{"compound": "orthorhombic NbWO4", "space_group": "No. 65", "method": "PET-OMAD-S (machine-learned potential)", "bulk modulus B [GPa]": 263}